Simulation summary

the reaction Zn(N(CH3)2)* → Zn* + N(CH3)2* on Mo(110) | RPBE//rev-vdW-DF2 (remark: the saddle has no imaginary mode on a rigid slab; the barrier may be too low, as DFT didn't follow the whole path) | forward activation barrier from the adsorbed reactant: 0.02 eV
Ir (Fm-3m), H trapped at a vacancy, vacancies in equilibrium, under 1 bar of H2, if no compound forms | r2SCAN+rVV10 on rescaled r2SCAN geometries (remark: not checked against measurements) | log₁₀ solubility of H (H/host atomic ratio) at 100 °C: -27.1 | log₁₀ solubility of H (H/host atomic ratio) at 400 °C: -16.2 | log₁₀ solubility of H (H/host atomic ratio) at 800 °C: -11.0
bare (10-10) face of GaN, Cl atom (bonded to Ga of the surface) of reacted BCl3 (split into BCl2 (on N) and Cl (on Ga)), coverage 1.01 per nm² | r2SCAN+rVV10 (remark: other products may be lower) | chlorine–gallium bond distance to the surface: 2.18 Å | height z (z = 0 at the top heavy atom of the adsorbate-free surface): 2.2 Å
tetragonal Mo2N (I4_1/amd, No. 141), freestanding 0.37-nm-thick (101)-oriented thin film, 6 atomic layers, both faces Mo-terminated and cut 0.94 Å above the next Mo/N layer | PBEsol on rescaled r2SCAN geometries | electronic density of states at the Fermi energy, N(EF): 1.29 states/(eV atom)
SiHN(CH3)2(a) → SiN(CH3)2(a) + H(a) on the Si-terminated (111) face of TiSi2, Strukturbericht C54 | r2SCAN+rVV10//rev-vdW-DF2 (remark: the same calculation in rev-vdW-DF2 missed its lab check) | forward activation barrier from the adsorbed reactant: 0.53 eV
Si(100)-(2×1), with one OH and one H on each dimer, and every OH on the same side of the row, band of the antisymmetric Mo-O stretch of O bonded to Mo (one mode per cell) at the reacting site after the step O-H* + MoO2Cl2 → O-MoO2Cl* + HCl, 1.2 nm² cell | DFT (PBEsol) (remark: the product may have lower forms) | harmonic vibrational wavenumber ν̃: 961 cm^-1
a-In–Ga–Zn–O with cation ratio In:Ga:Zn = 1:1:2, O atom (bonded to 2 In and 1 Ga; 3.99 Å from the defect) at an O vacancy holding one H (charge -1; as H on metal; the missing O was bonded to 1 In and 2 Zn; nearest metals Zn at 1.6 Å, Zn at 1.9 Å, In at 2.0 Å, Zn at 3.0 Å and Zn at 3.1 Å) | r2SCAN meta-GGA (remark: such values missed their lab check; a learned potential made the glass; it may ionize in a larger cell; metals trap two of the electrons, and in HSE06 such forms are almost never as stable as charge +1) | ¹⁷O quadrupole coupling C_Q (eQV_zz/h): 5.14 MHz | asymmetry parameter η of the electric field gradient tensor: 0.40
HO2⁻ binding to [Ce(HO2)2(H2O)5]⁺ in water to give [Ce(HO2)3(H2O)3] with release of 2 H2O, ligand, in any protonation state: peroxide | ωB97M-V/SMD//B3LYP-D4 with 12 explicit outer waters (remark: this method missed its lab check; the method's mean absolute error on like measurements is 1.8 log units) | decadic logarithm of the complexation constant at 25 °C: 3.9 | standard reaction Gibbs energy at 25 °C: -22.5 kJ mol⁻¹
gaseous CH2CHCCH, 10 Pa in 100 Pa of N2 | unimolecular rate theory on CCSD(T)//PBE0-D3(BJ) (remark: the same calculation in ωB97M-V missed its lab check on main-group rates; faster routes may be missing) | decadic logarithm of the maximum total rate coefficient for single-step unimolecular decomposition in s⁻¹ at 100 °C: -42.2 | decadic logarithm of the maximum total rate coefficient for single-step unimolecular decomposition in s⁻¹ at 200 °C: -29.6 | decadic logarithm of the maximum total rate coefficient for single-step unimolecular decomposition in s⁻¹ at 300 °C: -21.5 | decadic logarithm of the maximum total rate coefficient for single-step unimolecular decomposition in s⁻¹ at 400 °C: -15.7
Pca2_1 ZrO2 (101) slab in vacuum (8 cation layers), polar axis c, with 3 × (O added as a peroxide) on each face per 37 Å² cell | r2SCAN+rVV10 (remark: not checked against measurements) | cation layer 7–8 spacing change vs. bulk (layer 1 at the positive polar face): -2.4 %
α-cristobalite SiO2(101) with 4.9 single Si-OH groups per nm², etch step (*O)3SiF + CH2F2(g) → (*O)2SiF2 + *OCH2F (CH2F2 breaking the Si-O back bond), 1.63 nm² cell | ωB97M-V//r2SCAN+rVV10 with a CCSD(T) cluster correction (remark: not checked against measurements) | pre-reaction adsorption energy, negative for a bound state: -0.38 eV | E(product) − E(separated reactants): 0.21 eV
In-Zn-O in the amorphous phase (In:Zn at. ratio 1:3), O atom (bonded to 2 In and 2 Zn; 3.51 Å from the defect) at interstitial H (charge -1; as a hydroxyl; nearest metals Zn at 2.3 Å, Zn at 2.4 Å, Zn at 2.5 Å, Zn at 2.7 Å and Zn at 2.9 Å) | LAK on r2SCAN geometries (remark: such values missed their lab check; a learned potential made the glass; it may ionize in a larger cell; metals trap two of the electrons, and in HSE06 such forms are almost never as stable as charge +1; includes a lasting rearrangement of the glass) | ¹⁷O quadrupole coupling C_Q (eQV_zz/h): 1.70 MHz
adsorbate-free Ru(0001), reaction MoCl5 → MoCl4* + Cl* (dissociative adsorption), 1.01 nm² cell | r2SCAN+rVV10 (remark: this method missed its lab check on barriers; other bonds change too) | energy barrier of the reverse step: 0.65 eV
amorphous InGaZnO4 with a low mass density of 5.24 g cm⁻³, Zn atom (bonded to 5 O at 1.96 to 2.16 Å), defect-free, quenched sample 2 | r2SCAN meta-GGA (remark: such values missed their lab check; a learned potential made the glass) | ⁶⁷Zn quadrupolar coupling constant C_Q: 12.2 MHz | asymmetry parameter η of the electric field gradient tensor: 0.69
antipolar orthorhombic (Pbca) HfO2 with Y on 3.12% of the cation sites, Sc on 3.12% of the cation sites and compensating vacancies on 1.56% of the O sites, stress-free, one quasi-random Hf30YScO63 cell | r2SCAN+rVV10 (remark: not checked against measurements) | theoretical Eg (counting any defect levels): 4.0 eV
gas-phase oxidative addition of N2H4 to Pt(CH3)2 to form Pt(CH3)2(NH2)2 | transition-state theory with Eckart tunneling on PBE0-D3(BJ)//ωB97X-D3(BJ) (remark: the same calculation in ωB97M-V missed its lab check on rates; spin-contaminated; may be far slower at low pressure) | log10 of the bimolecular rate constant in cm³/(molecule·s) at 100 °C (high-pressure limit): -22.1 | log10 of the bimolecular rate constant in cm³/(molecule·s) at 200 °C (high-pressure limit): -20.5 | log10 of the bimolecular rate constant in cm³/(molecule·s) at 300 °C (high-pressure limit): -19.3 | log10 of the bimolecular rate constant in cm³/(molecule·s) at 400 °C (high-pressure limit): -18.5
an adlayer of dmbd on Al-terminated RuAl(100), 1.61 nm² cell, dmbd: 2,3-dimethylbutadiene | r2SCAN+rVV10//rev-vdW-DF2 (remark: not checked against measurements; a forced packing, past saturation) | adsorption energy per adsorbate averaged over the adlayer, 3.7 per square nanometre, negative if bound: -0.84 eV | adsorption energy per adsorbate averaged over the adlayer, 4.3 per square nanometre, negative if bound: -0.43 eV
Ga-Zn-O in the amorphous phase (Ga:Zn at. ratio 1:1), O atom (bonded to 1 Ga and 3 Zn; 3.47 Å from the defect) at an O vacancy (charge +2; the missing O was bonded to 2 Ga and 2 Zn; nearest metals Ga at 2.5 Å, Zn at 2.6 Å, Zn at 3.0 Å, Ga at 3.1 Å and Zn at 3.1 Å) | LAK on r2SCAN geometries (remark: such values missed their lab check; a learned potential made the glass) | ¹⁷O quadrupole coupling C_Q (eQV_zz/h): 2.09 MHz
bare W(110), surface W atom (bonded to 10 W, and to Si of the adsorbate; level with the adsorbate-free surface's top heavy atom) beside the adsorbed product of the step SiMe3(NMe2) → SiMe3* + NMe2*, coverage 0.88 per nm² | r2SCAN on r2SCAN+rVV10 geometries (remark: the product may have lower forms) | ground-state q_Bader(W): 0.02 e | q_Bader(W) with the core hole (hole charge included): -0.61 e
gaseous GeHMeCl2⁺, doublet, cation of: dichloro(methyl)germane | ωB97X-D3(BJ) | vibrational zero-point energy: 1.297 eV | min. harmonic vib. freq.: 107 cm^-1 | highest harmonic frequency: 3193 cm^-1
dissociative electron attachment to gas-phase MoH2Cl3 yielding Cl⁻ and MoH2Cl2 | CCSD(T)//ωB97X-D3(BJ) (remark: not checked against measurements) | thermochemical onset at 0 K: -0.22 eV
V–Rh pair (neutral atoms, isolated), lowest electronic state found, head-on collision, by centre-of-mass energy | scalar-relativistic CCSD(T) (remark: not checked against measurements; less sure, as one determinant describes the pair poorly) | distance of closest approach r0 at E = 1 eV: 1.544 Å | distance of closest approach r0 at E = 3 eV: 1.493 Å | distance of closest approach r0 at E = 10 eV: 1.381 Å | distance of closest approach r0 at E = 1000 eV: 0.595 Å
dissociation of adsorbed NO into adsorbed N and O on Si-terminated Mo3Si(110) | r2SCAN+rVV10//rev-vdW-DF2 (remark: the same calculation in rev-vdW-DF2 missed its lab check; the saddle has no imaginary mode on a rigid slab) | forward activation barrier from the adsorbed reactant: 0.22 eV
O-site Cl dopant in amorphous InGaZnO (In/Ga/Zn = 5/1/6), at an O site originally bonded to Zn at 1.90 Å, Zn at 1.93 Å, In at 2.09 Å, Fermi level at the conduction band minimum, against ½Cl2 and ½O2 | HSE06 (relaxed in HSE06) (remark: a learned potential made the glass; not checked against measurements; one site in one model; the ion has left its site, so it's more like an interstitial near a neutral vacancy; includes a lasting rearrangement of the glass) | formation energy of the defect in the -1 charge state: 3.29 eV
C–S pair (neutral atoms, isolated), lowest electronic state found, head-on collision, by centre-of-mass energy | scalar-relativistic MP2 (remark: not checked against measurements) | distance of closest approach r0 at E = 1000 eV: 0.3022 Å
In-Zn-O in the amorphous phase (In:Zn at. ratio 1:1), O atom (bonded to 1 In and 3 Zn; 2.84 Å from the defect) at an O vacancy holding one H (charge -1; as H on metal; the missing O was bonded to 1 In and 3 Zn; nearest metals Zn at 1.8 Å, Zn at 2.1 Å, In at 2.2 Å, Zn at 2.4 Å and Zn at 3.3 Å) | r2SCAN meta-GGA (remark: not checked against measurements; a learned potential made the glass; it may ionize in a larger cell; metals trap two of the electrons, and in HSE06 such forms are almost never as stable as charge +1; without the cell's charged background, about 0.2 eV higher per unit of positive charge; with the core hole its sign may differ) | initial-state contribution to the O 1s binding energy shift from the average over O atoms in the defect-free film: -0.18 eV | initial-state chemical shift of the O 1s XPS binding energy from the same atom's defect-free value: -0.03 eV
orthorhombic AlPtLa (Pnma, No. 62), r2SCAN structure, axes b < a < c | r2SCAN + spin-orbit coupling | ballistic conductance per unit area across the (111) plane: 0.230 ×10¹⁵ S/m²
water attack facilitated by H3PO4(aq) on the SiN_x model cluster Si(NHSiH3)(NH2)2-NHSiH3 with rupture of the Si–N bond, 3 further explicit waters, etchant at 1 mol/L, associative path | ωB97M-V/SMD//B3LYP-D4 (remark: this method missed its lab check) | Gibbs free energy change from the separated reactants to the fourth intermediate (an adduct) at 25 °C: -13.1 kJ mol⁻¹ | relative Gibbs energy of intermediate 5 (adduct, 25 °C, separated reactants = 0): -25.4 kJ mol⁻¹ | relative free energy of TS6 (Si-N scission, 25 °C, isolated reactants = 0): -17.2 kJ mol⁻¹ | ΔG of the product complex vs. separated reactants (25 °C): -71.8 kJ mol⁻¹
gaseous Zr(SH), name: (sulfanyl)zirconium | CCSD(T)//ωB97X-D3(BJ) (remark: not checked against measurements; a ground state's spin is unsure; the neutral has a lower form) | VIE: 6.41 eV | adiabatic ionization energy: 6.31 eV | vertical electron affinity EA_v: 1.22 eV | electron affinity (adiabatic, anion rearranged): 3.01 eV
zinc-blende GaSb, tin replacing gallium (SnGa), charge +1, no free-carrier scattering, 1e20 defects/cm³ | r2SCAN + T-matrix and Boltzmann transport (remark: this method missed its lab check on dopants that give free carriers; the defect's scattering is probably a little low) | average phonon-defect scattering rate at 0.5 THz due to force-constant changes only: 0.0046 ns⁻¹ | average phonon-defect scattering rate at 1 THz due to force-constant changes only: 0.11 ns⁻¹ | average phonon-defect scattering rate at 1.5 THz due to force-constant changes only: 3.0 ns⁻¹ | average phonon-defect scattering rate at 2 THz due to force-constant changes only: 7.5 ns⁻¹ | average phonon-defect scattering rate at 3 THz due to force-constant changes only: 0.27 ns⁻¹
layer of SiO2 on top of Si3N4, N atom (bonded to 3 Si at 1.67 to 1.78 Å; 2.8 Å from the defect's centre; 6.5 Å into the amorphous Si3N4 from the interface) at an N vacancy (charge +1; 4.6 Å into the amorphous Si3N4 from the interface) in a stack | HSE06 ΔSCF (remark: atoms' shifts narrowly missed their lab check; one small model of the interface) | N 1s core-level shift with respect to the mean binding energy in the interior of a-Si3N4 without the defect: -0.78 eV
a-In–Ga–Zn–O with cation ratio In:Ga:Zn = 1:1:4, Zn atom (bonded to 4 O; 3.02 Å from the defect) at interstitial H (charge -1; as H on metal; nearest metals Ga at 1.5 Å, Ga at 2.3 Å, Zn at 2.5 Å, Zn at 3.0 Å and Ga at 3.1 Å) | LAK on r2SCAN geometries (remark: such values missed their lab check; a learned potential made the glass; usually not the lowest form at this charge) | ⁶⁷Zn quadrupolar coupling constant C_Q: 24.3 MHz